DFT results

Sr3CoO5 (space group No. 140) / r2SCAN+U shifted to the HSE06 gap / ordinary index no at 589 nm (E ⊥ c): 2.50 / index of refraction along c at a wavelength of 589 nm: 3.48
AcInO2Se (space group No. 11) / r2SCAN shifted to the HSE06 gap / 589 nm refractive index for polarization 20° off the c-axis: 2.11 / nb(589 nm): 2.12 / refractive index for 589 nm light polarised at an angle of 23° to the a-axis: 2.31